Simulation summary

Compound; Space group; Case; Functional; Result
Ag2Cu3Al2; R3m; neutral Ag-on-Al antisite (next to 6 Al and 6 Cu), 28-atom cell, from the pure elements; PET-OMAD-S (machine-learned potential); defect formation enthalpy ΔH_f 0.3 eV
tetragonal Zr2AuAg; I4/mmm; cadmium at the silver position (CdAg), sublattice concentration 1/8; MACE-MPA-0 (machine-learned potential); substitutional energy -0.1 eV